Simulation summary

[SCAN+rVV10] MgYNi2Si2 in P-3m1, (10-10) face, 17.4 Å film: electronic DOS in a window of about ±0.2 eV centered on the Fermi energy = 0.526 states/eV per atom